First-principles data

compound; symmetry; case; functional; remark; result
alpha-quartz SiO2; P3221; Si-site Tc (Tc(Si)), μ_tot(q = 0) = 3 μB, μ_tot(q = -1) = 4 μB; r2SCAN + one-dimensional multiphonon theory with HSE06 coupling; "from an extrapolated curve; other routes probably dominate; such values missed their lab check badly, and real capture can be far faster"; direct multiphonon capture cross-section at 300 K (hole capture at charge -1) 1.7e-23 cm²
N2H4 adsorbed on hydroxylated monoclinic HfO2(001), with 7.6 bridging OH per nm²; -; coverage 0.95 per nm², intact; r2SCAN+rVV10 in VASP; not checked against measurements; adsorption energy (negative if bound) -1.51 eV